DFT results

Q: What does r²SCAN give for HfAuCu$_{4}$ (space group F$\bar{4}$3m) (at 8 GPa) (remark: without LO-TO splitting)?
A: The top zone-centre optical mode is 368 cm-1.

Q: What does PET-OMAD-S (machine-learned potential) give for ordered Nb$_{0.5}$Ta$_{0.5}$SiC$_{2}$ (space group P3m1) (-1.6% strain applied along the [11$\bar{2}$0] axis) (remark: without LO-TO splitting)?
A: The top zone-centre optical mode is 726 cm-1.